Computed values

HSE06 run on RbMgCl3 (rubidium magnesium trichloride) [P6_3/mmc, no. 194] finished: calculated least direct gap = 6.45 eV, calculated band gap with spin-orbit coupling = 6.45 eV